{"formula": "ScCl₃ (scandium trichloride)", "sg": "R3̄", "xc": "r2SCAN+rVV10//rev-vdW-DF2", "remark": "not checked against measurements; has imaginary modes; counts from a magnetic state of an element, which rev-vdW-DF2 finds nonmagnetic", "harmonic-phonon reaction enthalpy for formation from solid Sc and Cl₂ gas (298 K, 1 bar) [eV atom⁻¹]": -2.499}
{"formula": "IrF₃ (iridium(III) fluoride)", "sg": "R3̄c", "xc": "rev-vdW-DF2", "remark": "not checked against measurements", "harmonic-phonon reaction enthalpy for formation from solid Ir and F₂ gas (298 K, 1 bar) [eV atom⁻¹]": -1.326}
{"formula": "Ta3Si", "sg": "P42/n", "xc": "optB88-vdW//rev-vdW-DF2", "heat of formation at 298 K from harmonic phonons [eV atom⁻¹]": -0.370}
{"formula": "V₂P (divanadium phosphide)", "sg": "Pnma", "xc": "r2SCAN+rVV10//rev-vdW-DF2", "remark": "not checked against measurements", "ΔHf(298 K) from V(s) and P(s, black), harmonic approximation [eV atom⁻¹]": -0.886}